DFT results

C4HfNb3Ta4 (space group P1, no. 1)
functional: GGA-PBEsol
mean nearest-neighbour (NN) distance of hafnium for a coordination number of 3: 2.247 Å